{"formula": "BaMgSn3", "sg": "I4mm, no. 107", "xc": "r²SCAN", "interband contribution to ε_2 at 3 eV": 16, "interband contribution to ε_2 at 5 eV": 4.6}
{"formula": "CuMg6ZnO8", "sg": "P4/mmm, no. 123", "xc": "HSE06", "theoretical E_gap [eV]": 0.9}
{"formula": "ZrRu2P2", "sg": "I4/mmm, no. 139", "xc": "r²SCAN", "modulus of rigidity (G) [GPa]": 101, "Young's modulus [GPa]": 264, "ν": 0.31, "density ρ [g cm⁻³]": 8.08, "bulk modulus (K) [GPa]": 226, "universal elastic anisotropy (A_U)": 0.51}
{"formula": "copper magnesium tin selenide", "sg": "P-42m, no. 111", "xc": "r²SCAN", "mean Bader atomic volume of copper [Å3]": 15.6, "mean Bader atomic volume of magnesium [Å3]": 6.8, "mean Bader atomic volume of tin [Å3]": 22.2, "mean Bader atomic volume of selenium [Å3]": 32.9}